First-principles data

## δ-Ni2Si(100) (axes b < a < c), Ni-terminated: cyclo[CH(SiH)CHCHCHCH]* → cyclo[CH(Si)CHCHCHCH]* + H*
r²SCAN+rVV10//rev-vdW-DF2 results
remark: not checked against measurements
energy of reaction with all species adsorbed separately: -0.19 eV

## clean monoclinic HfO2(-111) surface, one impact of a neutral 25 eV Ar atom, incident along the normal, aimed at a point 0.1 Å from the highest atom, which is O, on a line that passes 0.10 Å from O at the top and 1.82 Å from Hf 0.9 Å below the top, slab at 0 K
r²SCAN molecular dynamics results
remark: one trajectory, not a mean
kinetic energy of the atoms remaining in or on the target in the last MD frame (311 fs): 6.69 eV
ΔE_pot at end of run (311 fs): 11.45 eV
energy transferred to the surrounding solid, modelled by damping, over the full 311 fs trajectory: 6.73 eV

## MFM capacitor at V = 0 (film: Pca21 Hf0.5Zr0.5O2 (111), both electrodes: Ru (0001)), 6 cation planes thick, ordered alloy, hcp Ru strained to fit the film, abrupt single-domain model, polarization counted from cubic fluorite, with 1 O added for each outermost cation at its top interface
TASK on r²SCAN+rVV10 geometries results
remark: not checked against measurements; such voltages were far off in lab checks, mostly with the wrong sign
(φn^top − φn^bottom)/e at zero displacement field: 0.78 V

## alpha-Al2O3 [R-3c], P on Al's site, charge +2, no free-carrier scattering, 1e20 defects/cm³
r²SCAN + T-matrix and Boltzmann transport results
remark: this method missed its lab check on dopants that give free carriers; the defect's scattering is probably a little low
lattice thermal conductivity perpendicular to the c axis at 300 K: 34.6 W/mK
phonon thermal conductivity parallel to the c-axis at T = 300 K: 36.2 W/mK

## amorphous multicomponent oxide with In, Ga and Zn cations in a mole ratio of 5:1:3, O atom (bonded to 1 In and 3 Zn; 3.35 Å from the defect) at interstitial H (charge +1; as a hydroxyl; nearest metals Zn at 2.6 Å, In at 2.8 Å, Zn at 2.8 Å, In at 2.9 Å and Ga at 3.0 Å)
r2SCAN results
remark: such values missed their lab check; a learned potential made the glass; includes a lasting rearrangement of the glass
C_Q(¹⁷O): 2.01 MHz
quadrupolar asymmetry parameter ηQ: 0.87

## reaction Ti(Cp)* → Ti* + (Cp)* on Si-terminated C54-TiSi2(111)
RPBE//rev-vdW-DF2 results
remark: this method puts whole depositions too far uphill; the surface itself rearranges
energy of reaction with all species adsorbed separately: 2.00 eV

## rutile TiO2 codoped with 1 Ca_Ti and 2 F_O per 8 f.u., lowest-energy configuration found, relaxed to zero stress, space group P1, ideal rutile axes with a ≤ b, single domain at 0 K and constant strain
LDA results
remark: the same calculation in r2SCAN+rVV10 missed its lab check; the cell is polar, so this may be a frozen ferroelectric's response; undoped rutile TiO2 comes out much too soft
static relative permittivity εr (lowest principal value): 59.5
middle principal value of the diagonalised static permittivity tensor: 62.3
static dielectric constant εs (largest principal component): 66.8

## amorphous multicomponent oxide with In, Ga and Zn cations in a mole ratio of 3:1:2, In atom (bonded to 6 O at 2.07 to 2.25 Å), melt-quench model no. 5, without defects
r2SCAN results
remark: such values missed their lab check, which had only other elements; a learned potential made the glass
indium-115 quadrupolar coupling C_Q: -203 MHz
quadrupolar asymmetry parameter ηQ: 0.19

## a-InGaZnO4 obtained at a quenching rate of 270 K ps⁻¹, In atom (bonded to 5 O and 1 H; to 6 O without the defect; 1.97 Å from the defect) at an O vacancy holding one H (charge +1; as H on metal; the missing O was bonded to 2 In and 2 Ga; nearest metals Ga at 1.8 Å, In at 2.1 Å, Ga at 2.3 Å, In at 2.5 Å and In at 3.6 Å)
r2SCAN results
remark: such values missed their lab check, which had only other elements; a learned potential made the glass
indium-115 quadrupolar coupling C_Q: 104 MHz
quadrupolar asymmetry parameter ηQ: 0.80

## ZrO2 (polar orthorhombic, No. 29) doped with Sc on 3.12% of cation sites and Cl on 1.56% of anion sites, no applied stress, one SQS realization with cell contents Zr31ScO63Cl
r2SCAN results
remark: not checked against measurements
one third of the trace of the optical dielectric tensor: 5.05

## methylated amorphous SiO2 with 2.8 Si-CH3/nm² and 1.4 OH/nm² (model of SiOCH), reaction Hhfac → hfac* + H* (by O-H scission, opening one of the surface's Si-O bonds; Hhfac = hexafluoroacetylacetone (enol)), slab cell with a surface area of 1.45 nm²
ωB97M-V//r²SCAN+rVV10 results
remark: not checked against measurements; one patch of a glass that a learned potential made; the slab may have a lower form
ΔE, separated reactants → adsorbed products: 0.08 eV

## monoclinic zirconium oxide, point defect Ni_Zr
r²SCAN with HSE06 band edges results
remark: a further charge may be stable; this method missed its lab check
highest stable charge state: 2 e
lowest stable defect charge state: -3 e

## gaseous NCl⁺, doublet, cation of: nitrogen monochloride
ωB97X-D3(BJ) results
interatomic distance d(N-Cl): 1.482 Å

## CoSi2(111) (bare, Si-Co-Si termination), reaction SiMe3(NMe2) → SiMe3* + NMe2* (SiMe3(NMe2) = (dimethylamino)trimethylsilane), in-plane cell area 1.10 nm², pressure of the gas 10 Pa
transition-state theory on rev-vdW-DF2//r²SCAN+rVV10 results
remark: this method missed its lab check on sticking probabilities; the product can fall back, so it assumes a further step that takes 1 s; with estimated vibrations
log10 of the net turnover frequency in s⁻¹ at 150 °C, neglecting competing reactions: -7.1
log10 of the net turnover frequency in s⁻¹ at 250 °C, neglecting competing reactions: -8.5
log10 of the net turnover frequency in s⁻¹ at 350 °C, neglecting competing reactions: -9.3
log10 of the net turnover frequency in s⁻¹ at 450 °C, neglecting competing reactions: -10.0

## hydrogenated amorphous silicon nitride (SiN:H) with 20% H (modelled as Si44N62H26), one Ar atom, at one cell's bottleneck, in a ring of 8 Si and 8 N atoms, centred 1.36 Å from the nearest atom of the undisturbed glass, closest contact Ar to H 2.22 Å
rev-vdW-DF2 on r²SCAN+rVV10 geometries results
remark: not checked against measurements; the glass is a bond-switching model
activation energy of permeability (peak of the lowest-barrier path across the glass, gas-phase reference): 2.71 eV
bottleneck energy of the easiest diffusion path through the glass, relative to the most stable site: 2.41 eV

## 4H-SiC [P63mc], P on Si's site next to interstitial O, 4H polytype, charge -1, on the Si site with 4 C at 1.88 to 1.89 Å, atom: C with 3 Si at 1.86 to 1.98 Å, 1 P at 1.88 Å and 1 O at 2.28 Å, 1.9 Å from the defect
PBEsol ΔSCF on r²SCAN geometries results
remark: such values missed their lab check
C 1s BE shift referenced to the same crystallographic site in the pristine host: -0.21 eV
C 1s BE shift referenced to the mean over C sites in the pristine host: -0.24 eV

## As1 Ge1 Se1 [Pnna, #52], point defect N_i, μi = μi(pure element) for every species
HSE06 results
remark: a lower state may be missing; not checked against measurements
E_form (EF at midgap): 2.06 eV
ground-state defect charge for EF − EV = Eg/2: 0.00 e
formation energy E_f of the defect with charge +1 for a Fermi level at the top of the valence band: 1.40 eV
formation energy E_f of the defect with charge 0 for a Fermi level at the top of the valence band: 2.06 eV
formation energy E_f of the defect with charge -1 for a Fermi level at the top of the valence band: 3.65 eV

## substitutional N at the O site in a-InGaZnO with In:Ga:Zn = 5:1:6, O site with Ga–O = 1.82 Å and In–O = 2.15, 2.16 Å before defect formation, EF = E_CBM, chemical potentials from ½N2 and ½O2
r2SCAN results
remark: a learned potential made the glass; not checked against measurements, and a related check on crystals missed; a single hole may be bound too weakly; one site in one model; may include the glass's own relaxation
defect formation energy, q = 0: 4.39 eV

## polar Pca2₁ phase of HfO2 with 3.12 cat.% Y and 3.12 cat.% Ta, zero external stress, single Hf30YTaO64 SQS cell, concerted ferroelectric switching via tetragonal geometry
HSE06 on r²SCAN+rVV10 geometries results
remark: not checked against measurements
switching barrier Eb: 72.2 meV per formula unit

## V_In with 2 added H near the a-Al2O3/a-In3GaZn2O8 interface, 2.3 angstroms inside the In3GaZn2O8 (amorphous) from interface 1
HISS results
remark: one site in one model; not checked against measurements
passivation energy gain relative to 2 free H atoms (positive = bound), for charge 0 both with and without the added atoms: 8.34 eV

## In-Ga-O in the amorphous phase (In:Ga at. ratio 3:1), In atom (bonded to 6 O at 2.05 to 2.44 Å), melt-quench model no. 1, without defects
r²SCAN with semicore states results
remark: such values missed their lab check, which had only other elements; a learned potential made the glass
indium-115 quadrupolar coupling C_Q: -308 MHz

## monoclinic HfO2 (P21/c) alloyed with Lu and Ta at 3.12% and 3.12% of the metal sites, respectively, no applied stress, one SQS realization with cell contents Hf30LuTaO64
PBEsol results
remark: not checked against measurements
relative energy with respect to the ferroelectric Pca2_1 phase: -59.0 meV per formula unit

## CH3N(a) → CH2N(a) + H(a) on the Al-terminated (100) face of RuAl
rev-vdW-DF2 results
TS C···H distance (bond cleavage): 1.69 Å
absolute value of the transition-state imaginary frequency, frozen slab: 614 cm⁻¹
net Bader charge on the adsorbate in the activated complex: -1.68 e
ZPE correction to the forward barrier: -0.14 eV

## gaseous In(SiH3), name: (silyl)indium
B2GP-PLYP-D3(BJ)//ωB97X-D3(BJ) results
remark: not checked against measurements
vertical ionisation energy (VIE): 7.39 eV
adiabatic ionization potential: 7.08 eV
E(neutral) − E(anion) with both at the neutral equilibrium geometry: 0.60 eV
adiabatic electron affinity Eea: 0.67 eV
vertical detachment energy (VDE) of the anion: 0.70 eV